formula & symmetry & case & method & result \\
\hline
Mo$_2$Ni$_3$P & P6$_3$/mmc & (10$\bar{1}$0)-oriented surface, 8.1 Å film & DFT (PBEsol) & density of electronic states g(E) within roughly 0.2 eV on either side of the Fermi level 1.066 states/eV per atom \\
Ni$_2$ZnGa & P4/mmm & - & DFT (PBE) & density of electronic states g(E) within roughly 0.2 eV on either side of the Fermi level 0.524 states/eV per atom; average Fermi velocity 5.332 10⁵ m/s \\
body-centered cubic Mo & - & (110)-oriented surface, 4.5 Å film & revPBE & density of electronic states g(E) within roughly 0.2 eV on either side of the Fermi level 1.054 states/eV per atom \\
CrMnTe$_2$ & P$\bar{3}$m1 & (11$\bar{2}$0)-oriented surface, 4.2 Å film & DFT (PBE) & density of electronic states g(E) within roughly 0.2 eV on either side of the Fermi level 0.897 states/eV per atom; spin polarisation of the electronic states near the Fermi level 19.79 %; maximum site-projected spin moment 3.987 μB \\